YTa$_3$N$_6$ [P2$_1$/m]
functional: WC
remark: doubtful: it includes the strain energy of another functional's geometry
formation energy: -1.31 eV/atom

Ba$_2$AuSe [Cmcm]
functional: HSE06
remark: doubtful: it includes the strain energy of another functional's geometry
formation energy: -1.44 eV/atom

CaPbBi2As2O12 [C2]
functional: MACE-MPA-0 (machine-learned potential)
formation energy: -1.47 eV/atom

GaSiGe$_2$C$_3$N [Pm]
functional: r2SCAN
formation energy: -0.06 eV/atom

Ag$_2$Cu$_7$ [R$\bar{3}$]
functional: PET-OMat-S (machine-learned potential)
formation energy: 0.08 eV/atom

FrAgF$_5$ [C2/m]
functional: PBEsol
formation energy: -1.53 eV/atom

Cs2Rb2TeSSe4 [Cm]
functional: MACE-MPA-0 (machine-learned potential)
formation energy: -0.82 eV/atom

BaPb$_3$ [R$\bar{3}$m]
functional: HSE06
remark: doubtful: it includes the strain energy of another functional's geometry
formation energy: -0.44 eV/atom
measured: formation enthalpy = -176 kJ/mol

vacancy-ordered double perovskite rubidium hexachlorohafnate
functional: PET-OMAD-S (machine-learned potential)
formation energy: -2.03 eV/atom

AgInGa$_4$Te$_8$ [C2]
functional: PBEsol
formation energy: -0.26 eV/atom

HfTiSe$_2$Te$_2$ [Cm]
functional: PET-OMat-S (machine-learned potential)
remark: doubtful: it includes the strain energy of another functional's geometry
formation energy: -0.98 eV/atom

Sc$_2$In$_2$GaN$_5$ [Immm]
functional: PBEsol
formation energy: -0.72 eV/atom